With r²SCAN-D4//ωB97X-D3(BJ), we obtain for gaseous GaMe2(NC4H8) (name: dimethyl(pyrrolidino)gallium) (remark: not checked against measurements; the ion is at best metastable) an EA_ad of -0.02 eV and an anion vertical electron detachment energy (VEDE) of 0.73 eV.
Calculations on Ag_{i} in alpha-quartz silicon dioxide (space group No. 154) (in its lowest form at each charge) with HSE06 (remark: a doubtful state; not checked against measurements) yield a (1+/1−) thermodynamic transition level above the valence band edge of 5.51 eV, a ∂(ε(+1/-1) − E_VBM)/∂P of 96 meV/GPa and a ∂(E_CBM − ε(+1/-1))/∂P of 9 meV/GPa.